DFT results

Q: What does PBEsol give for Ca$_{2}$RuIrO$_{6}$ (space group C2/m) (remark: doubtful)?
A: The energy of mixing from CaIrO3 and CaRuO3 in the Cmcm structure is 1.668 meV/atom.